We ran rSCAN on CaLi2In (Fm-3m) (on the lattice of CaAu2In) and found that its density of electronic states g(E) within roughly 0.2 eV on either side of the Fermi level is 0.609 states/eV per atom and its mean Fermi speed is 4.379 10⁵ m/s.
When AlCaPd2 (Pmmn, orthorhombic) is calculated with HSE12s+SOC, the calculated E_g is 0.00 eV.